At the harmonic transition-state theory on optB88-vdW//rev-vdW-DF2 level, SiBr3CH3* → SiBr3* + CH3* on the Si-terminated (10-11) surface of hexagonal MoSi2 (remark: the same calculation in rev-vdW-DF2 missed its lab check on barriers; the surface itself rearranges) shows a 300 °C reverse rate constant per site at unit coverages, log10(k/s⁻¹) of -5.7.

According to harmonic transition-state theory on r²SCAN+rVV10//rev-vdW-DF2, Ru(10-15): SiHSiH* → 2 SiH* (remark: the same calculation in rev-vdW-DF2 missed its lab check on barriers) has a 300 °C reverse rate constant per site at unit coverages, log10(k/s⁻¹) of 2.3.

According to harmonic transition-state theory on optB88-vdW//rev-vdW-DF2, the reaction Si2H6* → SiH3SiH2* + H* on Si/Ti-terminated C54-TiSi2(131) (axes a < b < c) (remark: the same calculation in rev-vdW-DF2 missed its lab check on barriers; an adsorbate has partly split) has a 300 °C reverse rate constant per site at unit coverages, log10(k/s⁻¹) of 9.3.

At the harmonic transition-state theory on rev-vdW-DF2 level, the ALD surface step NH3* + Cl* → NH2* + HCl* on Mo(110) with 8.9 nm⁻² of preadsorbed Cl (simulation cell of 1.12 nm² in the surface plane) (remark: this method missed its lab check on clean surfaces' barriers; the barrier may be too high, as the path starts above the reactants' lowest state; the layer rearranges into a higher form than its reference, and a lower one may exist) shows a 300 °C reverse rate constant per site at unit coverages, log10(k/s⁻¹) of 8.2.